First-principles data

Ni4RhCoMg2C2 (No. 139); GGA-PBEsol; cell volume per atom: 11.0 A^3/atom
Nd2NiO4 (Fmmm); GGA-PBEsol; a-axis length: 5.276 angstrom; length of lattice vector b: 5.331 angstrom; lattice parameter c: 12.17 angstrom; crystallographic density Dx: 7.978 g/cm³; ⟨dNN⟩: 2.066 angstrom; min. Nd–1NN distance: 2.264 angstrom